{"formula": "indium monotelluride", "case": "freestanding sheet, two stacked monolayers, same orientation, tellurium over hollow sites", "xc": "PBE+D3(BJ)", "remark": "doubtful", "electron affinity (EA) [eV]": 3.99}
{"formula": "bismuth(III) sulfide", "case": "freestanding sheet, untwisted bilayer, S over a subsurface S site of the other layer", "xc": "r2SCAN+D3(BJ)", "electron affinity (EA) [eV]": 5.23}